Calculations on monoclinic Sn₃S₄Se₂ (C2/m) with LDA (remark: doubtful: it includes the strain energy of another functional's geometry) yield an E_f of -0.4 eV atom⁻¹.
Calculations on monoclinic CdMgS₂ (Pm) with PBEsol yield an E_f of -0.9 eV atom⁻¹.
Calculations on triclinic HgZn₃Pt₄Hf₄ (P1̄) with PBEsol yield an E_f of -0.8 eV atom⁻¹.
Calculations on ScTiS (P4/nmm) with SevenNet-0 (machine-learned potential) yield an E_f of -1.3 eV atom⁻¹.